Computed values

ordered Ba$_{0.2}$Ca$_{0.8}$O (C2/m) (fixed BaSr$_4$O$_5$ cell) was studied in DFT-LDA, where its calculated direct band gap equals 3.300 eV.
Ca$_2$PtO$_4$ (Cmmm) was studied in SG4, where its V/N equals 14.3 Å³/atom.
SrHfNb$_2$O$_8$ (P$\bar{3}$m1) was studied in DFT (PBEsol), where its θ$_D$^el equals 258.5 K.
Within DFT (PBEsol), Ti$_4$GaSiN$_2$ (P$\bar{6}$m2) is found to have a near-Fermi-level density of states (DOS, window half-width ≈ 0.2 eV) of 0.468 states/eV per atom, a G$_{Hill}$ of 115.2 GPa, a Hill Young's modulus E$_H$ of 285.5 GPa, a single-crystal elastic constant C11 of 307.9 GPa, a single-crystal elastic constant C12 of 102.4 GPa and a single-crystal elastic constant C13 of 124.5 GPa.
Within r²SCAN+rVV10, GeSb2S2Te2 (R3m) (+3.6% shear strain between [11-20] and [0001]) (remark: doubtful: two programs disagree under rVV10) is found to have a distance from sulfur to the furthest atom in its first coordination sphere of 2.916 Å.
Within HSE06 hybrid DFT, MnPt$_2$Ga (Fm$\bar{3}$m) is found to have a near-Fermi-level density of states (DOS, window half-width ≈ 0.2 eV) of 0.368 states/eV per atom, a spin polarisation near the Fermi level of -13.77 % and a largest on-site spin moment of 4.341 μ_B.
Within DFT (PBEsol), TiAu$_2$Sn (P4/mmm) is found to have an incompressibility of 140 GPa.
Within PBEsol+DMFT, Fe$_5$SiAs (P4/mmm) (-3% (001) biaxial strain) is found to have a largest long-lived d-shell local moment in the paramagnetic state of 1.533 μ_B and a largest unscreened (instantaneous) d-shell local moment of 2.172 μ_B.
TaWS$_3$Te (P3m1) was studied in r²SCAN+D3(BJ), where its min. optical phonon freq. at Γ (imag. as negative) equals 23.48 1/cm.
LiAgGeO$_3$ (P2$_1$2$_1$2$_1$) was studied in optPBE-vdW, where its E$_f$ equals -1.54 eV per atom.
SrMgCu$_2$Si$_2$ (P$\bar{3}$m1) was studied in DFT (PBEsol), where its single-crystal elastic constant C33 equals 113.0 GPa, its single-crystal elastic constant C44 equals 43.00 GPa, its directionally averaged bare plasma frequency equals 4.771 eV, its intraband plasma frequency ω$_p$ (E ∥ ab) equals 5.033 eV, its ω$_p$ ∥ c equals 4.197 eV and its direction-averaged ρλ equals 14.45 10⁻¹⁶ Ω m².
ordered In$_{0.5}$Ga$_{0.5}$S (I4/mcm) was studied in DFT (PBEsol), where its near-Fermi-level density of states (DOS, window half-width ≈ 0.4 eV) equals 0.102 states/eV per atom.
Within DFT (PBEsol), Cs$_2$PbCl$_2$At$_2$ (I4/mmm) (+1% uniaxial deformation along [110]) is found to have a min. optical phonon freq. at Γ (imag. as negative) of 19.05 1/cm, a ⟨ε$_∞$⟩ of 4.121 and a static refractive index n(0) averaged over directions of 2.030.
Within r²SCAN+D3(BJ), Na$_2$MgZrS$_4$ (P2/m) is found to have an electron effective mass m* of 0.59 m₀.
Rb$_2$AgAsF$_6$ (Fm$\bar{3}$m) was studied in N12, where its static dielectric constant equals 16.4.
Within DFT (PBEsol), ordered ZnS$_{0.25}$Te$_{0.75}$ (Amm2) (remark: without LO-TO splitting) is found to have a highest phonon wavenumber at q = 0 (without LO–TO splitting) of 267 1/cm.